Computed values

| Compound | Symmetry | Method | Average distance from Nb to its 9 nearest neighbors [Å] | Average distance from V to its 9 nearest neighbors [Å] |
|---|---|---|---|---|
| Nb3VAs4Te4 | C2 | r2SCAN | 2.841 | 2.854 |